* Si(100)-(2×1), with one Cl on each dimer atom, recoil ejection of SiCl from the surface, kick 25° from the outward normal at a random open azimuth to the group SiCl as a whole, which has 3 Si-Si bonds to the surface and whose Si lies 1.94 Å below the highest atom, 1.18 nm² cell at 0 K: DFT (r2SCAN) (remark: Bader's method divides the host's own bonds unreliably) Bader effective charge of the struck silicon atom before momentum transfer 0.67 e, mean Bader charge ⟨q_Si⟩ of its bonding partners before the recoil 0.28 e
* V_Ge near the SiO<sub>2</sub>/Si<sub>0.25</sub>Ge<sub>0.75</sub>(001) interface (Si<sub>0.25</sub>Ge<sub>0.75</sub> strain-relaxed), 3.3 Å from interface 2 into the Si<sub>0.25</sub>Ge<sub>0.75</sub>, site bonded to 3 Ge plus 1 Si, E<sub>F</sub> at Si<sub>0.25</sub>Ge<sub>0.75</sub> valence-band top, chemical potential from Ge: DFT (r2SCAN) (remark: one site in one model; the defect moves or rebonds away from this site; its rebonding leaves an atom further out short of a bond; not converged with the cell's size; not checked against measurements) defect formation energy in charge state -4 4.71 eV
* the reaction HI* → H* + I* on Rh(111) precovered with 1.9 (EtCp) per nm², 1.57 nm² cell: harmonic transition-state theory on rev-vdW-DF2 (remark: this method missed its lab check on clean surfaces' barriers; any barrier to entering the layer is left out; the saddle is mainly another motion than the bond's breaking) log10(reaction probability per collision from the gas) at 300 °C, site blocking by the layer ignored 0.0
* β-Ga<sub>2</sub>O<sub>3</sub>, gallium-site iron paired with gallium-site zinc, charge -1, spin 5/2, on the Ga site with 4 O at a mean 1.84 Å and the Ga site with 6 O at a mean 2.00 Å, about C1 symmetry, nucleus: O with 1 Fe at 1.88 Å, 1 Ga at 1.89 Å and 1 Zn at 1.93 Å, 1.88 Å from the atom with the most spin: hybrid DFT (HSE06) p-orbital spin population in the atom's PAW sphere 0.162 electrons
* O vacancy near the interface of m-ZrO<sub>2</sub>(001) on a-SiO<sub>2</sub>, 3.5 Å into the monoclinic ZrO2 from interface 2, at a site bonded to 3 Zr, Fermi level at the VBM of monoclinic ZrO2, against O2 molecules: DFT (r2SCAN) (remark: one site in one model; not checked against measurements) defect formation energy in charge state 0 6.47 eV
* reaction Ni(iPr-dad)2* → Ni(CH3CH(CH3)NCHCHNC(CH3)CH3)(iPr-dad)* + H* on Ni/Si-terminated NiSi(111) precovered with 3.9 CH3 per nm², 1.54 nm² cell, iPr-dad: 1,4-diisopropyl-1,4-diazabutadiene: RPBE//rev-vdW-DF2 (remark: the reactant is unbound in this method, so this means little) forward barrier E<sub>a</sub>,fwd, referenced to the adsorbed reactant 1.54 eV
* Si<sub>2</sub>CN<sub>4</sub> in No. 41, carbon-site gallium: DFT (r2SCAN) shortest Ga–N separation, defect charge 0 1.68 Å, off-centre displacement of the Ga atom at charge 0 0.24 Å, shortest Ga–N separation, defect charge -1 1.69 Å, off-centre displacement of the Ga atom at charge -1 0.09 Å, shortest Ga–N separation, defect charge -3 1.80 Å, off-centre displacement of the Ga atom at charge -3 1.20 Å
* Ta in No. 229, Ge_Ta at the 71° mixed 1/2⟨111⟩ dislocation, Burgers vector b = 1/2⟨111⟩, ξ = ⟨111⟩, glide on (110), linear defect density of 1 per 8.5 Å: DFT (PBEsol) d<sub>NN</sub>(Ge) in the bulk 2.83 Å, Lowdin charge of Ge, bulk -0.45 e